DFT results

WC run on La2VWN4 (P4/mmm), 1 + 1 superlattice finished: calculated band gap Eg = 0.00 eV
PET-OMAD-S (machine-learned potential) run on K2AlInSb2 (#8), superlattice, 3/3 stacking finished: ΔEf = -0.32 eV atom⁻¹
PET-MAD-S 1.6 (machine-learned potential) run on LaCuAuGaGe (#115), superlattice, 2/2 stacking finished: average volume per atom = 19.4 A^3/atom
DFT-r2SCAN run on Sc6HfZr (#2), superlattice, 2/2 stacking finished: ΔEf = 0.00 eV atom⁻¹